{"formula": "Au5Sc4Sr", "sg": "P4/mmm, no. 123", "xc": "r2SCAN", "colour CIELAB (L*)": 67, "colour CIELAB (a*)": 11, "colour CIELAB (b*)": 5, "colour CIELAB (C*)": 12}